Formula; Symmetry; System; Functional; Remark; Result
Cu substituting for Si at the Σ7 (321)[-111] symmetric tilt grain boundary in diamond-cubic Si; -; substituting for Si 1.0 Å from the boundary plane, charge 0, one solute atom per 1.66 nm²; r2SCAN; not checked against measurements; impurity segregation energy with respect to the substitutional position in bulk Si (negative = attractive) -0.89 eV
gaseous Nb(NtBu)(NEt2)3; -; name: (tert-butylimido)tris(diethylamido)niobium (TBTDEN); PBE0-D3(BJ)//ωB97X-D3(BJ); not checked against measurements; "ionisation energy (vertical) 6.73 eV; IE_ad 6.52 eV; adiabatic electron affinity E_ea -0.05 eV; vertical detachment energy (VDE) of the anion 0.71 eV"
electron-impact ion-pair formation from gas-phase MnBr(CO) giving Mn(CO)⁺ and Br⁻; -; -; r2SCAN-D4//ωB97X-D3(BJ); not checked against measurements; E_th (thermochemical, 0 K) 7.56 eV
OH-functionalized amorphous SiO2 at 4.1 OH/nm²; -; "etch step (*O)2SiF2 + HF(g) + iPrOH(g) → (*O)SiF3 + *OH + CH3(CH(CH3)(OH))(g) (HF breaking the Si-O back bond, with iPrOH as the proton's relay; once the site has reacted with 1 HF), attack on the 1.61 Å bond of the Si with pre-reaction bonds to F (1.57, 1.58 Å) and O (1.60, 1.61 Å), in a cell of 1.45 nm²"; HSE06-D3(BJ)//r2SCAN+rVV10; "one patch of a glass that a learned potential made; one site of one small amorphous model; the surface is metastable, as it has a lower form"; "computed HOMO–LUMO gap of the thin slab before the step, including surface states 7.42 eV; slab valence band maximum (VBM) including surface states, relative to vacuum, before reaction -8.96 eV; lowest unoccupied level of the slab relative to the vacuum level before reaction -1.54 eV; computed E_g (thin slab with surface states, after the step, any gaseous product desorbed) 7.52 eV; vacuum-aligned highest occupied level of the product slab, free of gaseous products -9.27 eV; lowest unoccupied eigenvalue of the reacted slab, referenced to the vacuum level, with no gas-phase products present -1.75 eV"
antipolar orthorhombic (Pbca) HfO2 with Te on 12.5% of the cation sites; -; stress-free, one quasi-random Hf28Te4O64 cell; r2SCAN; not checked against measurements; computed VBM–CBM gap (counting any defect levels) 3.53 eV
amorphous In-Ga-O with In:Ga = 1:1; -; Ga atom (bonded to 4 O at 1.84 to 1.90 Å) (the higher in coupling of 2 such), quenched, defect-free, sample ID 1; r2SCAN with semicore states; "such values missed their lab check; a learned potential made the glass"; NQCC C_Q for Ga-71 -9.1 MHz
CF2 adsorption complex on Si0.5Ge0.5(100)-(2x1) at an chlorine coverage of one atom per dimer atom; -; non-dissociative adsorption, θ = 0.82 nm⁻²; HSE06-D3//r2SCAN+rVV10; "not checked against measurements; one random arrangement of the alloy; at best metastable, as a reacted form is lower in r2SCAN+rVV10"; adsorption energy E_ads (negative = exothermic) -0.10 eV
wurtzite GaN with Sc on 16.7% of the cation sites, with the dopants filling adjacent basal planes in turn; -; stress-free, Ga40Sc8N48 cell; r2SCAN+rVV10; -; "lattice constant a 3.227 angstrom; c 5.230 angstrom"
(110) slab in vacuum with 10 cation layers cleaved from bulk rock-salt MgO (space group Fm-3m); -; 2×2 surface unit cell, area 50 Å², NH3 adsorbed on both sides, 1 on each; LDA on r2SCAN+rVV10 geometries; not checked against measurements; "E_surf (mean of both faces, relative to the crystal and free NH3 at 0 K) 1.86 J m⁻²; energy relative to the bulk rock salt (Fm-3m) phase and free NH3 at 0 K 287.3 meV per cation; total-energy change on adsorption per NH3 added to the pristine slab (negative if stabilizing) -2.146 eV"
Ag in place of one Pd atom 4.5 Å below the Pd(111) surface; -; -; RPBE on rescaled rev-vdW-DF2 geometries; the same calculation in rev-vdW-DF2 missed its lab check on pure metals; substitution energy E_sub (Ag on the Pd site, elemental solid reference states) -0.02 eV
an isolated pair of neutral Ba and Os atoms; -; lowest electronic state found, classical scattering by the repulsive part of the potential, by centre-of-mass energy; scalar-relativistic r2SCAN; not checked against measurements; "σ_MT(E = 100 eV) 5.52 Å²; σ_MT(E = 300 eV) 3.76 Å²; σ_MT(E = 1000 eV) 2.22 Å²; σ_MT(E = 3000 eV) 1.25 Å²"
interstitial hydrogen beneath the stepped Mo(321) surface; -; weakest-bound of 6 H_ads per cell (10.8 nm⁻²) taken to its lowest-energy H_sub site ≤ 2.15 Å deep, the rest remaining H_ads; rev-vdW-DF2; this method missed its lab check on pure metals; energy relative to adsorbed H 1.08 eV
a-InGaZnO4 with an OH site density of 6.9 sites/nm²; -; "reaction HfCl4 → HfCl3* + Cl* at a full inhibitor layer of butanethiol (bound by BuSH + OH* → C4H9S* + H2O; 5.2 per nm²), less one molecule per cell,, 1.16 nm² supercell"; rev-vdW-DF2//r2SCAN+rVV10; "not checked against measurements; one patch of a glass that a learned potential made; the slab has a lower form"; adsorbed-product state energy with respect to the isolated reactants -1.67 eV
Ge; -; substitutional zinc impurity (ZnGe); HSE06; -; "Zn–Ge nearest-neighbour bond length for charge 0 2.37 angstrom; off-center displacement of Zn (charge state 0) 0.01 angstrom; Zn–Ge nearest-neighbour bond length for charge -1 2.38 angstrom; off-center displacement of Zn (charge state -1) 0.03 angstrom; Zn–Ge nearest-neighbour bond length for charge -2 2.37 angstrom; off-center displacement of Zn (charge state -2) 0.05 angstrom"
corundum (Al2O3); -; tungsten-on-aluminum substitution (WAl), q = +3; HSE06; -; "nearest-neighbor W–O distance (3 O atoms) 1.83 angstrom; force constant k of the W–O stretch (3 nearest O atoms) 23.3 eV/Å²; d(W–O) for the 4th–6th nearest O atoms 1.97 angstrom; W–O stretching force constant for the 4th to 6th nearest O atoms 9.2 eV/Å²"
gaseous AsH2(OMe)⁻; -; doublet, anion of: methoxyarsine; ωB97X-D3(BJ); the ion is at best metastable; "As–H distance (center to ligand) 1.527 angstrom; distance between the arsenic and oxygen atoms 2.229 angstrom; bond angle ∠(H–As–H) 93 deg; bond angle ∠(H–As–O) 86 deg"
atomic oxygen overlayer on the cobalt (0001) surface; -; surface cell area 0.85 nm²; harmonic free energies on RPBE//rev-vdW-DF2; "not checked against measurements; rough, and ignores reactions"; "θ_eq at 200 °C and 10 Pa O2 11.8 per nm²; θ_eq at 300 °C and 10 Pa O2 11.8 per nm²; θ_eq at 400 °C and 10 Pa O2 11.8 per nm²"
bare monoclinic ZrO2(-111); -; reacted H2O (split into OH (on Zr) and H (on O)), coverage 0.75 per nm²; r2SCAN on r2SCAN+rVV10 geometries; other products may be lower; E_vac(with adsorbate) − E_vac(without adsorbate) -0.05 eV
amorphous InGaZnO_x (In/Ga/Zn molar ratio 3/1/2); -; O atom (bonded to 2 In and 2 Zn at 1.96 to 2.13 Å), quenched, defect-free, sample ID 4; r2SCAN; "such values missed their lab check; a learned potential made the glass"; "NQCC C_Q for ¹⁷O 0.91 MHz; asymmetry parameter of the nuclear quadrupole interaction 0.66"
wurtzite-type ZnO(0001) capacitor with Ta-terminated TaN(111) electrodes at zero bias; -; B1-phase TaN strained in plane to the film's lattice parameters, 8 cation layers in the film, monodomain; PBEsol on r2SCAN+rVV10 geometries; "the same calculation in HSE06 missed its lab check; an interface reacted; sensitive to the k-mesh; carriers spilled into the film in r2SCAN+rVV10, so barriers and fields reflect a pinned band edge, not the interface"; "E_C − E_F at the interface that the polarisation points away from -0.48 eV; E_C − E_F at the interface that the polarisation points towards -0.50 eV; p-type SBH (polarization away from the interface) 1.19 eV; hole barrier height for polarization directed toward the interface 1.21 eV"
Ru; P6_3/mmc; cleavage along a (0001) plane doped with Be at Ru sites, 3.95 Be atoms/nm² (1 per 4 primitive surface cells), charge-neutral supercell, cleaved between atomic layers 2.13 Å apart; r2SCAN+rVV10 on r2SCAN geometries; the same calculation in r2SCAN missed its lab check; "change in relaxed work of separation per Be atom (bulk-to-surface segregation energy, negative if embrittling) -0.87 eV; relative change in relaxed work of separation with respect to the pure crystal -8.5 %"
one W atom on free-standing monolayer 1H-MoTe2 with two Te vacancies, one in each face and as close as they can be; -; -; rev-vdW-DF2 on r2SCAN+rVV10 geometries; "the same calculation in r2SCAN+rVV10 missed its lab check; the top is a crossing of two electronic states"; "transition-state energy relative to the isolated atom, for passage through the sheet -5.73 eV; transition-state energy for passing through the sheet, relative to an adatom on the pristine sheet -3.97 eV"
Te substituting for Se in free-standing monolayer 1T-PtSe2; -; -; r2SCAN+rVV10; "a lower bound, as the guest's own compounds aren't counted; not checked against measurements"; "zero-charge defect formation energy, platinum-rich growth conditions, solid Te as reference phase -0.35 eV; zero-charge defect formation energy, selenium-rich growth conditions, solid Te as reference phase 0.18 eV"
interstitial O in amorphous In-Ga-Zn-O with an In:Ga:Zn atomic ratio of 2:1:1; -; site geometry at q = 0: peroxide, O(1)–Ga 2.05 Å, O(1)–In 2.49, 2.60 Å, O(2)–In 2.15, 2.21 Å, E_F = E_C, ½O2 reference; HSE06 (relaxed in HSE06); "a learned potential made the glass; not checked against measurements, and a related check on crystals missed; one site in one model"; ΔE_f (charge -2) -0.80 eV